Hf3V3Ag4 (space group Amm2, #38) / DFT (r2SCAN) / mean distance from Hf to its 8 nearest neighbours 2.839 Å
Pt4Ag, (101) film, about 10 Å thick ({531} on the underlying cubic axes), with Ni for the outermost Pt / hybrid DFT (HSE06) / computed band gap 0.00 eV